Compound & Symmetry & Case & Theory & Remark & Result \\
\hline
ScLiO2 & P63/mmc & - & DFT-PBEsol & - & min. optical phonon freq. at Γ (imag. as negative) -121.4 cm^-1; average high-frequency dielectric constant 3.769; direction-averaged n(0) 1.941; optical birefringence (extraordinary minus ordinary) -0.296 \\
Au₂CdSiS₃Te & Cm, #8 & - & DFT-HSE06 & - & mean bond length between the Au site and its 4 nearest neighbours 2.717 angstrom \\
InAl₃SbAs₃ & Pm, #6 & - & DFT (LDA) & - & directionally averaged hole effective mass (harmonic mean) 0.180 m₀ \\
SrIrO6I & P312 & - & BLYP & - & incompressibility 73 GPa \\
Mg2AgGaS4 & I-42m & - & DFT-PBEsol & - & elastic constant C33 74.93 GPa; elastic constant C44 26.64 GPa; ν (Hill average) 0.361; polycrystalline P-wave velocity 5.154 km/s; S-wave velocity of the polycrystalline material 2.403 km/s; Debye characteristic temperature from elastic data 288.7 K \\
Sr₂IrCuN₂ & Pmmm, #47 & - & optB88-vdW & - & atomic volume 18.3 Å³ per atom \\
Cs₄GaI₅ & I4, #79 & - & SG4 & doubtful: it includes the strain energy of another functional's geometry & formation energy from the elements -1.33 eV per atom \\
Sr2SbCl & R-3m & - & BEEF-vdW & - & Debye characteristic temperature from elastic data 173.8 K \\
Sr₂HfZrO₆ & I4/m, #87 & - & DFT-HSE06 & - & calculated E_g 5.44 eV \\
Rb₂MnI₅Br & I4mm, #107 & - & r2SCAN+rVV10 & - & calculated E_g 0.00 eV \\
Y₃In₃Bi₂O₁₄ & C2, #5 & - & DFT-r2SCAN & doubtful & directionally averaged hole effective mass (harmonic mean) 1.909 m₀ \\
alpha-WO₃ & P4/nmm, #129 & +3% shear deformation between [001] and [110] & vdW-DF3-opt1 & - & min. optical phonon freq. at Γ (imag. as negative) -158.7 cm^-1 \\